DFT results

At the DFT (PBEsol) level, CdFe2O4 [I41/amd] (+3% shear strain between [110] and [001]) shows a largest spin moment on one atom of 3.656 μB, an energy relative to the unstrained cell of 1.869 meV/atom and a shear stress of 1.737 GPa.
At the PET-MAD-S 1.6 (machine-learned potential) level, Zr$_{10}$Al$_{6}$O [P-31m] (biaxially strained by -3.6% in the (11-20) plane) shows a volume of 19 Å³ per atom.
According to DFT-LDA, Hf$_{7}$ZrC$_{8}$ [C2/m] (under 10 GPa) has a density of states within about 0.4 eV of the Fermi level of 0.138 states/eV per atom.
According to PET-MAD-S 1.6 (machine-learned potential), ZrTi2Hf2N5 [R3m] has a formation energy of -1.9 eV per atom.
At the DFT (PBEsol) level, a freestanding sheet of Bi$_{2}$Se$_{2}$Te shows a calculated smallest direct gap of 1.162 eV.
At the SevenNet-0 (machine-learned potential) level, AuGe$_{2}$ [Fm-3m] shows a shear modulus (Hill average) of 1.98 GPa, a Young's modulus (Hill average) of 5.89 GPa, an elastic constant C11 of 73.35 GPa, an elastic constant C12 of 71.73 GPa, an elastic constant C44 of 3.55 GPa and a Poisson's ratio (Hill average) of 0.486.
At the DFT (PBEsol) level, GaSn2 [Fm-3m] shows a volume of 26 Å³ per atom.
At the MACE-MPA-0 (machine-learned potential) level, zinc-blende GeC [F-43m] shows a bulk modulus of 181 GPa.